When Ge(100) contacted by LaGe is calculated with r2SCAN with HSE06 band edges, the n-type Schottky barrier height is 0.412 eV and the p-type Schottky barrier height is 0.240 eV.

We ran r2SCAN with HSE06 band edges on CdS(101̄0) contacted by Ni₂Si (remark: this method failed a lab check: a barrier's change between two contacts on one III–V crystal; this method failed a lab check: a barrier's change between two nitrides or other such compounds on Si or Ge) and found that its n-type Schottky barrier height is 0.361 eV and its p-type Schottky barrier height is 1.80 eV.

We ran r2SCAN+rVV10 with HSE06 band edges on the Fm3̄m Al(100)/P2₁/c ZrO₂(111) interface (remark: this method failed a lab check: a barrier's change between two metals on one substrate) and found that its n-type Schottky barrier height is 0.761 eV and its p-type Schottky barrier height is 4.44 eV. As measured, Al on ZrO2 has a Schottky barrier for electrons of 1.6 eV (film, internal photoemission).

We ran r2SCAN+rVV10 with HSE06 band edges on the Pmmn Cu₃Ge(100)/P4₂/mnm ZnSb₂O₆(101) interface (remark: this method failed a lab check: a barrier's change between two metals on one substrate) and found that its n-type Schottky barrier height is -0.216 eV and its p-type Schottky barrier height is 3.03 eV.

We ran r2SCAN+rVV10 with HSE06 band edges on 1L-Sb₂Te₃/Ga(010) (remark: this method failed a lab check: a barrier's change between two contacts, against spectra) and found that its n-type Schottky barrier height is -0.182 eV and its p-type Schottky barrier height is 0.916 eV.

We ran r2SCAN+rVV10 with HSE06 band edges on the Cmcm NbB(010)/Fm3̄m MgO(100) interface (remark: this method failed a lab check: a barrier's change between two metals on one substrate) and found that its n-type Schottky barrier height is 2.11 eV and its p-type Schottky barrier height is 4.59 eV.

When the R3̄m Sb(0001)/P6₃mc AlN(112̄0) interface is calculated with r2SCAN+rVV10 with HSE06 band edges (remark: this method failed a lab check: a barrier's change between two metals on one substrate), the n-type Schottky barrier height is 3.19 eV and the p-type Schottky barrier height is 2.46 eV.

We ran r2SCAN+rVV10 with HSE06 band edges on Fm-3m Cu(110) on P-3m1 MgCl2(0001) (remark: this method failed a lab check: a barrier's change between two metals on one substrate) and found that its n-type Schottky barrier height is 1.69 eV and its p-type Schottky barrier height is 5.32 eV.